Computed values

MnSnAs2O8 [#15] / PBE+U / energy of formation: -1.68 eV per atom
FeCo2NiB4 [#6], pressurized to 16 GPa / LDA / net moment: 0.00 μB per atom
Sn9Si3O16 [C222] / r2SCAN / density: 5.810 g/cm³ / mean distance to the nearest neighbour: 1.913 Å / lattice constant a: 11.73 Å / lattice constant b: 11.98 Å / lattice constant c: 5.728 Å / mean distance from the Si site to its 6 nearest neighbours: 1.829 Å
Hf3ZrO8 [#2], ordered P-1 structure with 46% unlike-atom pairs / MACE-MPA-0 (machine-learned potential) / transverse speed of sound in a polycrystal: 3.179 km/s / elastic Debye temperature: 463.6 K